Calculated properties

r2SCAN meta-GGA run on CdAgZr₂ [P4/mmm, tetragonal] finished: maximum on-site magnetic moment = 0.52 μ_B, μ_0M_s = 0.00 T, spin polarization ratio at the Fermi energy (absolute value) = 0.00 %, energy by which FM order is favored over the best competing order = -4 meV per magnetic atom
HSE06 with spin-orbit coupling where it matters, averaged at 300 K, over all directions run on SnSrS₃ [Pnma, orthorhombic] finished: avg. mh* at the HSE06 level = 0.94 mₑ
r2SCAN+rVV10 run on CdSiP2 [I-42d], (102) surface finished: surface energy σ = 0.97 J m-2
r2SCAN meta-GGA run on La7Ga16TaO36 [P1] finished: volume = 12.8 Å³ per atom
HSE06 hybrid DFT run on SnCa₂O₄ [P4₁22, tetragonal] finished: computed band gap = 4.61 eV; vs experiment: SnCa2O4 (Pbam): band gap 5.05 eV
r2SCAN meta-GGA run on GaHf₃C [Cmcm, orthorhombic] finished: mass density = 12.09 g/cm³, energy relative to competing phases = -32 meV per atom, cohesive energy = 6.68 eV/atom, DOS(EF) = 0.47 per eV per atom
r2SCAN meta-GGA run on Rh₃Ti₂Ca [P4/mmm, tetragonal] finished: modulus of rigidity = 53 GPa, Young's modulus = 141 GPa
r2SCAN meta-GGA run on B20 CoGe [P213], (201) surface finished: surface energy σ = 1.23 J m-2
r2SCAN meta-GGA run on ScW2 [Fd-3m] finished: r2SCAN Ead(H₂O) = -1.09 eV
r2SCAN+rVV10 run on La₂I₂Cl [R3̄m, rhombohedral] finished: computed band gap = 0.00 eV
r2SCAN meta-GGA run on CoB [Pnma, orthorhombic], dilute Sb solute finished: E_sol(Sb_B) = 6.60 eV, ΔH_sol(Sb on B site) at saturation = 6.79 eV, Sb_B defect relaxation volume ΔV_rel = 18.3 Å3, Sb_B–vacancy binding energy = 2.71 eV
r2SCAN meta-GGA run on OsNbTi(151) [Cmcm, orthorhombic] finished: surface energy σ = 2.97 J m-2
r2SCAN+rVV10 run on AsTeSe(512̄) [C2/m, monoclinic] finished: surface energy σ = 0.26 J m-2
r2SCAN meta-GGA run on NbHfC₂(101̄4) [R3̄m, rhombohedral] finished: surface energy σ = 1.67 J m-2
r2SCAN meta-GGA run on VMg₂O₃(101̄2) [P3̄m1, trigonal] (remark: on (10−12), next to V) finished: activation barrier Ea for dissociative adsorption of NH₃(g) calculated with the r2SCAN functional = 0.24 eV, Ea(NH₃* dissociation, r2SCAN) = 1.10 eV, transition-state energy ETS for dissociative adsorption of NH₃ (r²SCAN) = 0.24 eV, dissociative chemisorption energy of NH₃ with fragments on neighbouring sites at the r²SCAN level = -1.00 eV
DFT (PBEsol) run on Zr₂Hf₂N₃(201) [C2/m, monoclinic] finished: surface energy σ = 2.06 J m-2